Simulation summary

Al(CH3)2Cl–F bond-breaking step Al(CH3)2ClF* → Al(CH3)2Cl* + F* on Al-terminated D023-ZrAl3(110)
functional: rev-vdW-DF2
remark: this method puts whole depositions too far uphill
ΔE_r (each adsorbed species calculated separately): 0.10 eV

cubic aluminum phosphide, Na_Al
functional: hybrid DFT (HSE06)
(+/0) CTL above the VBM: 0.30 eV

wz-ZnO with a cation-site Ca concentration of 25%, (0001)-oriented film at 0% epitaxial strain, biaxial, one Zn36Ca12O48 special quasirandom structure, uniform switching through the hexagonal layered (h-BN-type) phase
functional: DFT (PBEsol)
remark: not checked against measurements
energy barrier to polarisation reversal, ΔE_b: 165.7 meV per formula unit
energy offset of the reversed-polarization state from the starting state, without dopant migration: 5.0 meV per formula unit
P_s along c (ΔP/2): 72.2 μC/cm2

gaseous SiHCl, name: chlorosilylene
functional: binary-encounter-Bethe (BEB) theory on G0W0 levels//ωB97X-D3(BJ)
remark: not checked against measurements
total electron impact ionisation cross-section at 10 eV: 0.0896 Å²
total electron impact ionisation cross-section at 12 eV: 0.523 Å²
total electron impact ionisation cross-section at 15 eV: 1.68 Å²
total electron impact ionisation cross-section at 20 eV: 3.65 Å²
total electron impact ionisation cross-section at 30 eV: 6.05 Å²
total electron impact ionisation cross-section at 50 eV: 7.55 Å²

hexagonal lanthanum oxide, Ni_La, net magnetization 4 μB (q = +1), 3 μB (q = 0)
functional: DFT (r2SCAN)
remark: the same atoms are lower as another defect; the host also self-traps holes; such energies were too low in their lab check
Franck-Condon photoionization energy for hole release from charge +1: 0.88 eV

hafnon (hafnium silicate), Co_Hf, net magnetization 4 μB (q = -1), 3 μB (q = -2)
functional: hybrid DFT (HSE06)
remark: a real capture probably passes through an excited state; such barriers missed their lab check, and real ones can be far lower
Marcus barrier for hole capture in charge state -2: 0.61 eV

a free-standing (001) film of 6 cation layers cut from polar orthorhombic (Pca21) Hf0.5Zr0.5O2, polar axis c, Hf and Zr in alternate planes, 1×2 cell, with 3 × (OH⁻ added on the positive face and H⁺ added on the negative face) per 53 Å² cell
functional: r²SCAN on r²SCAN+rVV10 geometries
remark: not checked against measurements; includes the effect of the field from its faces' net charge; rough, as the bare film leaves this phase
E(products) − E(reactants) per pair of charges put on the faces when the bare slab takes up H2O: -1.462 eV

CHC(O)CHC(O)O adsorbed on Rh(100)
functional: rev-vdW-DF2
remark: this method missed its lab check
formation energy relative to CH4(g), H2O(g) and H2(g): 4.65 eV